Crystal	Symmetry	System	Theory	Remark	Result
LaCoGa6	P4/mmm	Al substituting for Ga (next to 2 Co and 3 Ga), 1 in 24	r²SCAN+SOC	-	DOS within ~0.4 eV of E_F 0.392 states/eV per atom
SrIrZn2	No. 160	substitutional barium on the strontium site, 1 in 8	HSE	doubtful	DOS within ~0.4 eV of E_F 0.371 states/eV per atom
TaMoRh3Co3	P-6m2	neutral Mo-on-Co antisite, 24-atom cell	AM05	-	DOS within ~0.4 eV of E_F 0.983 states/eV per atom; spin polarisation near the Fermi level -5.05 %; net magnetic moment of the simulation cell (spin only) 3.246 Bohr magnetons; largest on-site spin moment 0.496 Bohr magnetons
Ti2CoPd	No. 123	-	GGA-PBEsol	-	DOS within ~0.4 eV of E_F 1.162 states/eV per atom; spin polarisation near the Fermi level 2.50 %; largest on-site spin moment 0.147 Bohr magnetons